Compound	System	Method	Remark	Result
non-crystalline Ga-Zn oxide of metal composition Ga:Zn = 1:2	Zn atom (with a share of the trapped electrons; neighbours O at 1.88 and 1.99 Å; nearest metal Zn at 2.40 Å; 1.77 Å from the defect) at an O vacancy holding one H (charge -1; as H on metal; the missing O was bonded to 1 Ga and 3 Zn; nearest metals Zn at 1.8 Å, Zn at 1.9 Å, Zn at 1.9 Å, Ga at 2.3 Å and Zn at 3.2 Å)	HSE06 on r2SCAN geometries	such values missed their lab check; a learned potential made the glass; metals trap two of the electrons, and in HSE06 such forms are almost never as stable as charge +1	C_Q (e²qQ/h) of ⁶⁷Zn 40.2 MHz; asymmetry parameter of the nuclear quadrupole interaction 0.37
non-crystalline In-Zn oxide of metal composition In:Zn = 1:3	Zn atom (with a share of the trapped electrons; neighbours O at 1.97, 2.09 and 2.12 Å; nearest metal In at 2.55 Å; 4.7 Å from the defect) at interstitial H (charge -1; as a hydroxyl; nearest metals In at 2.6 Å, Zn at 2.7 Å, In at 2.7 Å, Zn at 2.9 Å and Zn at 2.9 Å)	HSE06 on r2SCAN geometries	such values missed their lab check; a learned potential made the glass; it may ionize in a larger cell; metals trap two of the electrons, and in HSE06 such forms are almost never as stable as charge +1; includes a lasting rearrangement of the glass	C_Q (e²qQ/h) of ⁶⁷Zn 27.8 MHz; asymmetry parameter of the nuclear quadrupole interaction 0.71
non-crystalline Ga-Zn oxide of metal composition Ga:Zn = 1:5	Zn atom (with a share of the trapped electrons; neighbours O at 1.97, 2.12 and 2.18 Å; nearest metal Zn at 2.46 Å; 1.78 Å from the defect) at an O vacancy holding one H (charge -1; as H on metal; the missing O was bonded to 4 Zn; nearest metals Zn at 1.6 Å, Zn at 1.8 Å, Zn at 2.1 Å, Zn at 2.3 Å and Zn at 3.1 Å)	HSE06 on r2SCAN geometries	such values missed their lab check; a learned potential made the glass; it may ionize in a larger cell; metals trap two of the electrons, and in HSE06 such forms are almost never as stable as charge +1	C_Q (e²qQ/h) of ⁶⁷Zn -30.5 MHz; asymmetry parameter of the nuclear quadrupole interaction 0.41
amorphous In-Zn oxide (In:Zn = 1:5)	Zn atom (bonded to 4 O; 2.49 Å from the defect) at an O vacancy (charge 0; the missing O was bonded to 2 In and 2 Zn; nearest metals In at 1.5 Å, Zn at 2.0 Å, In at 2.5 Å, Zn at 2.5 Å and Zn at 3.3 Å)	HSE06 on r2SCAN geometries	such values missed their lab check; a learned potential made the glass; includes a lasting rearrangement of the glass	C_Q (e²qQ/h) of ⁶⁷Zn 34.4 MHz
non-crystalline In-Zn oxide of metal composition In:Zn = 1:2	Zn atom (bonded to 4 O at 1.94 to 2.00 Å), defect-free, quenched sample 3	r2SCAN with semicore states	such values missed their lab check; a learned potential made the glass	C_Q (e²qQ/h) of ⁶⁷Zn -7.1 MHz